hexagonal GdHI₂ (P6₃/mmc, No. 194) by r2SCAN+rVV10 -> calculated density 6.30 g cm⁻³, decomposition energy (negative if stable) -88 meV/atom, cohesion energy 3.75 eV/atom
monoclinic YBa₂As₃ (C2/m, No. 12) by DFT-r2SCAN -> calculated density 5.00 g cm⁻³, decomposition energy (negative if stable) 269 meV/atom, cohesion energy 4.00 eV/atom, electronic density of states at the Fermi level N(E_F) 1.15 per eV per atom
monoclinic Ca₈N₅ (C2/m, No. 12) by DFT-r2SCAN -> calculated density 2.42 g cm⁻³, decomposition energy (negative if stable) 62 meV/atom, cohesion energy 4.00 eV/atom, electronic density of states at the Fermi level N(E_F) 0.19 per eV per atom
orthorhombic SnMg₂GeN₄ (Pmn2₁, No. 31) by DFT-r2SCAN -> calculated density 4.82 g cm⁻³, decomposition energy (negative if stable) 19 meV/atom, cohesion energy 4.31 eV/atom
monoclinic La₂PbTe₄ (C2/m, No. 12) by r2SCAN+rVV10 -> calculated density 5.95 g cm⁻³, decomposition energy (negative if stable) 113 meV/atom, cohesion energy 4.46 eV/atom
tetragonal Mo₂VTi₂ (I4/mmm, No. 139) by DFT-r2SCAN -> calculated density 7.20 g cm⁻³, decomposition energy (negative if stable) 74 meV/atom, cohesion energy 5.08 eV/atom, electronic density of states at the Fermi level N(E_F) 1.14 per eV per atom
tetragonal SnNi₅As₂ (I4/mmm, No. 139) by DFT-r2SCAN -> calculated density 7.51 g cm⁻³, decomposition energy (negative if stable) 115 meV/atom, cohesion energy 4.15 eV/atom, electronic density of states at the Fermi level N(E_F) 0.32 per eV per atom
hexagonal Sc₃PbN₂ (P6₃/mmc, No. 194) by DFT-r2SCAN -> calculated density 6.67 g cm⁻³, decomposition energy (negative if stable) 1 meV/atom, cohesion energy 5.71 eV/atom, electronic density of states at the Fermi level N(E_F) 0.22 per eV per atom
orthorhombic Ni₂La₃Si₃ (Cmcm, No. 63) by DFT-r2SCAN -> calculated density 5.86 g cm⁻³, decomposition energy (negative if stable) 33 meV/atom, cohesion energy 5.13 eV/atom, electronic density of states at the Fermi level N(E_F) 0.53 per eV per atom
3R-NbS2 (R3m) by rev-vdW-DF2 -> calculated density 4.51 g cm⁻³, decomposition energy (negative if stable) 10 meV/atom, electronic density of states at the Fermi level N(E_F) 0.94 per eV per atom [observed: density 4.4 g/cm³ (rhombohedral, 298 K)]
Sc5Se7 (C2/m) by DFT-r2SCAN -> calculated density 4.84 g cm⁻³, decomposition energy (negative if stable) 67 meV/atom, cohesion energy 5.05 eV/atom, electronic density of states at the Fermi level N(E_F) 0.23 per eV per atom
tetragonal Hf₄N₃ (I4/mmm, No. 139) by DFT-r2SCAN -> calculated density 13.55 g cm⁻³, decomposition energy (negative if stable) 76 meV/atom, cohesion energy 7.31 eV/atom, electronic density of states at the Fermi level N(E_F) 0.42 per eV per atom
MgSnO3 (R3c) by DFT-r2SCAN -> calculated density 5.70 g cm⁻³, decomposition energy (negative if stable) 6 meV/atom, cohesion energy 5.01 eV/atom
hexagonal Zr₄HfN₅ (P6₃/mmc, No. 194) by DFT-r2SCAN -> calculated density 8.51 g cm⁻³, decomposition energy (negative if stable) 41 meV/atom, cohesion energy 7.23 eV/atom, electronic density of states at the Fermi level N(E_F) 0.30 per eV per atom
hexagonal Cd₄ThBa (P6/mmm, No. 191) by DFT-r2SCAN -> calculated density 7.52 g cm⁻³, decomposition energy (negative if stable) -7 meV/atom, cohesion energy 2.35 eV/atom, electronic density of states at the Fermi level N(E_F) 0.68 per eV per atom
cubic NiSc₂ (Fd-3m, No. 227) by DFT-r2SCAN -> calculated density 4.50 g cm⁻³, decomposition energy (negative if stable) 16 meV/atom, cohesion energy 4.56 eV/atom, electronic density of states at the Fermi level N(E_F) 0.83 per eV per atom
monoclinic Ga₃RuZr₂ (Pm, No. 6) by DFT-r2SCAN -> calculated density 7.83 g cm⁻³, decomposition energy (negative if stable) 86 meV/atom, cohesion energy 4.96 eV/atom, electronic density of states at the Fermi level N(E_F) 0.53 per eV per atom
monoclinic Gd₅Te₇ (C2/m, No. 12) by DFT-r2SCAN -> calculated density 7.01 g cm⁻³, decomposition energy (negative if stable) 19 meV/atom, cohesion energy 4.63 eV/atom, electronic density of states at the Fermi level N(E_F) 0.20 per eV per atom
Lu2RuCu3Si4 (P-4m2) by DFT-r2SCAN -> calculated density 8.22 g cm⁻³, decomposition energy (negative if stable) 28 meV/atom, cohesion energy 5.16 eV/atom, electronic density of states at the Fermi level N(E_F) 0.27 per eV per atom
hexagonal yttrium oxysulfide by r2SCAN+rVV10 -> calculated density 4.93 g cm⁻³, decomposition energy (negative if stable) -111 meV/atom, cohesion energy 7.06 eV/atom [observed: density 4.86 g/cm³]
tetragonal ReNb₄Ta₄ (I4/mmm, No. 139) by DFT-r2SCAN -> calculated density 13.50 g cm⁻³, decomposition energy (negative if stable) 6 meV/atom, cohesion energy 7.31 eV/atom, electronic density of states at the Fermi level N(E_F) 1.05 per eV per atom
tetragonal MnNdO₄ (I4₁/amd, No. 141) by r2SCAN+U -> calculated density 5.10 g cm⁻³, decomposition energy (negative if stable) 59 meV/atom
monoclinic In₃ZnNa₂ (Cm, No. 8) by DFT-r2SCAN -> calculated density 4.98 g cm⁻³, decomposition energy (negative if stable) 39 meV/atom, cohesion energy 1.98 eV/atom, electronic density of states at the Fermi level N(E_F) 0.35 per eV per atom
monoclinic Co₃Li₄Sb₅O₁₆ (Cm, No. 8) by r2SCAN+U+rVV10 -> calculated density 5.32 g cm⁻³, decomposition energy (negative if stable) 75 meV/atom
orthorhombic AlZnON (Pca2₁, No. 29) by DFT-r2SCAN -> calculated density 4.61 g cm⁻³, decomposition energy (negative if stable) 9 meV/atom, cohesion energy 4.86 eV/atom
triclinic AlVO₄ (aluminum vanadate) (P-1, No. 2) by DFT-r2SCAN -> calculated density 3.33 g cm⁻³, decomposition energy (negative if stable) -34 meV/atom, cohesion energy 6.13 eV/atom
monoclinic Ge₂SeS₂ (Cc, No. 9) by r2SCAN+rVV10 -> calculated density 3.39 g cm⁻³, decomposition energy (negative if stable) 134 meV/atom, cohesion energy 3.60 eV/atom
tetragonal AlCu₂BSe₄ (I-4, No. 82) by r2SCAN+rVV10 -> calculated density 5.26 g cm⁻³, decomposition energy (negative if stable) 31 meV/atom, cohesion energy 4.08 eV/atom
tetragonal Hg₆Hf (P4/mmm, No. 123) by DFT-r2SCAN -> calculated density 14.26 g cm⁻³, decomposition energy (negative if stable) 113 meV/atom, cohesion energy 1.23 eV/atom, electronic density of states at the Fermi level N(E_F) 0.38 per eV per atom
perovskite RhCaO₃ (Pnma, No. 62) by DFT-r2SCAN -> calculated density 5.63 g cm⁻³, decomposition energy (negative if stable) 25 meV/atom, cohesion energy 5.10 eV/atom, electronic density of states at the Fermi level N(E_F) 0.35 per eV per atom
tetragonal CdHgMg₂Te₄ (I-42m, No. 121) by r2SCAN+rVV10 -> calculated density 5.30 g cm⁻³, decomposition energy (negative if stable) 8 meV/atom, cohesion energy 2.62 eV/atom
orthorhombic AlY₃S₆ (Cmc2₁, No. 36) by DFT-r2SCAN -> calculated density 3.53 g cm⁻³, decomposition energy (negative if stable) -9 meV/atom, cohesion energy 5.50 eV/atom